Computed values

Crystal & Space group & Method & Result \\
\hline
Ca4Ga2Sn5 & P2/m, no. 10 & r²SCAN & volume per atom 27.6 A^3/atom \\
K2LiTiP2 & Ibam, no. 72 & HSE06 & highest Ti on-site moment magnitude within atom-centered spheres 0.79 Bohr magnetons \\
Na3CuFe3O8 & R-3m & HSE06 & theoretical E_g 0.27 eV \\
Sr2GaGe6 & C2/m, no. 12 & r²SCAN & strontium electric field gradient (V_zz) -2.77 ×10²¹ V/m²; asymmetry parameter η of the Sr EFG tensor 0.60; modulus of the strontium nuclear quadrupole coupling e²Qq/h 20.4 MHz; maximum strontium nuclear quadrupole resonance (NQR) frequency 3.30 MHz; gallium electric field gradient (V_zz) -4.96 ×10²¹ V/m²; asymmetry parameter η of the Ga EFG tensor 0.03 \\
Hf4AgAu & P4/mmm, no. 123 & r²SCAN & silver electric field gradient (V_zz) -7.46 ×10²¹ V/m²; asymmetry parameter η of the Ag EFG tensor 0.00 \\
BaRh4Sn6 & I-42m, no. 121 & r²SCAN & volume-normalised absorption cross-section of a small spherical particle in water over 400–700 nm 11 μm²/μm³; volume-normalised absorption cross-section of a small spherical particle in water over 700–1350 nm 3.4 μm²/μm³ \\
SrAu4Al8Si & I4/mmm, no. 139 & r²SCAN & spectral width of the hyperbolic regime 0.00 eV; average interband ε₂ between 800 and 2500 nm 39 \\
Ba2NdMoO6 & C2/m & r2SCAN+U & electron effective mass 0.94 m0 \\